Computed values

Ge at the Σ13 (510)[001] STGB in bcc Mo (area per solute atom of 0.76 nm²) was studied in r2SCAN (remark: not checked against measurements), where its surface binding energy of the solute relative to a substitutional site in bulk Mo, negative for binding, for the site inherited from the cleaved boundary equals -2.23 eV.